DFT-PBE gives HfSiC2 [P3m1] (P3m1 order with 12% unlike pairs) an E_rel (reference: P3m1 ordering, 25% unlike pairs) of -31.22 meV per atom.

DFT-PBEsol predicts that HgZnS2 [P3m1] (P3m1 order with 38% unlike pairs) has an E_rel (reference: P3m1 ordering, 25% unlike pairs) of 0.188 meV per atom.

revTPSS predicts that HfTaCN [Pmm2] (remark: doubtful: it includes the strain energy of another functional's geometry) has an E_rel (reference: P3m1 ordering, 25% unlike pairs) of 6.007 meV per atom.

Stillinger-Weber (force field) predicts that HgZnSe2 [P63mc] (P3m1 order with 50% unlike pairs) has an E_rel (reference: P3m1 ordering, 25% unlike pairs) of -0.002 meV per atom.

PET-MAD-S 1.6 (machine-learned potential) predicts that ordered CdS₀.₅Te₀.₅ [P6₃mc] (P3m1 configuration, 50% heteroatomic pairs) has an E_rel (reference: P3m1 ordering, 25% unlike pairs) of 3.264 meV per atom.

DFT (LDA) gives Ti4S5Se3 [P3m1] (P3m1 order with 15% unlike pairs) (remark: doubtful: it includes the strain energy of another functional's geometry) an E_rel (reference: P3m1 ordering, 25% unlike pairs) of -7.527 meV per atom.

GFN1-xTB (tight binding) gives ordered Ga₀.₆₂₅Al₀.₃₇₅As [P3m1] (P3m1 configuration, 12% heteroatomic pairs) an E_rel (reference: P3m1 ordering, 25% unlike pairs) of 6.744 meV per atom.

PET-OMat-S (machine-learned potential) predicts that In2PSb [P3m1] (P3m1 order with 12% unlike pairs) has an E_rel (reference: P3m1 ordering, 25% unlike pairs) of -0.936 meV per atom.